gaseous SiCl3(O2CH)⁺, doublet, cation of: trichloro(formato)silane
functional: ωB97X-D3(BJ)
zero-point energy: 0.823 eV
lowest harmonic wavenumber: 43 cm-1
highest harmonic wavenumber: 3092 cm-1

gaseous Ni(OH)⁺, triplet, cation of: hydroxonickel
functional: ωB97X-D3(BJ)
zero-point energy: 0.319 eV

gaseous Se(iPr)Cl, name: chloro(isopropyl)selenium
functional: ωB97X-D3(BJ)
zero-point energy: 2.618 eV

gaseous Si(vinyl)F3, name: trifluoro(vinyl)silane
functional: ωB97X-D3(BJ)
zero-point energy: 1.433 eV

gaseous Sb(OMe), name: methoxoantimony
functional: ωB97X-D3(BJ)
zero-point energy: 1.120 eV
lowest harmonic wavenumber: 104 cm-1
highest harmonic wavenumber: 3118 cm-1

gaseous Al(vinyl)2⁺, singlet, cation of: divinylaluminium
functional: ωB97X-D3(BJ)
zero-point energy: 2.309 eV

gaseous TiEtCl3⁺, doublet, cation of: trichloro(ethyl)titanium
functional: ωB97X-D3(BJ)
zero-point energy: 1.815 eV

gaseous AlCl(OiPr)⁺, singlet, rearranged, cation of: chloro(isopropoxo)aluminium
functional: ωB97X-D3(BJ)
zero-point energy: 2.730 eV